DFT results

DFT (PBEsol) run on TiNbO4 (100) [Cmmm], 6.6 Å thin film finished: mean distance to the nearest neighbour = 1.896 Å, distance between the film's outermost nuclei = 6.225 Å, shortest distance between two atoms = 1.808 Å
DFT (PBEsol) run on Li4PH (001) [I41/a], 9.0 Å thin film finished: electron affinity = 2.0 eV
PBE+D3(BJ) run on Ga2TeSe [R3m], 2D sheet, layer count 1 (remark: doubtful) finished: ionization energy = 5.4 eV
PET-MAD-S 1.6 (machine-learned potential) run on Al7Ga2P3As6 [Cm] finished: bulk modulus = 71 GPa
HSE06@PBE run on monoclinic GaAlO3 (100), 17.7 Å thin film finished: electron affinity = 3.4 eV
DFT (PBE) run on Ta3NbO10 [Amm2], neutral O vacancy (VO) (site 2 of 6), cell size N_atoms = 28 (remark: doubtful: the cell, or its vacuum, may be too small for this result) finished: calculated widest gap near the Fermi level = 1.998 eV, calculated gap between filled and empty levels = 0.388 eV
DFT (PBE) run on WGe2 [I4/mmm] finished: volume = 16 Å³/atom
DFT (PBE) run on CdInAlO4 [R3m] finished: lowest optical phonon at the zone centre (negative if imaginary) = 69.61 cm⁻¹
DFT-LDA run on Zn2SeTe [P3m1] finished: bulk modulus = 61 GPa
r2SCAN meta-GGA run on LaPd2Ga3 [P6/mmm] finished: density of states within about 0.4 eV of the Fermi level = 0.401 states/eV per atom
PET-MAD-S 1.6 (machine-learned potential) run on PbSiGe2 [R3m] finished: lowest optical phonon at the zone centre (negative if imaginary) = 48.35 cm⁻¹
DFT (PBEsol) run on Zn10S6TeSe3 [P1] finished: volume = 21 Å³/atom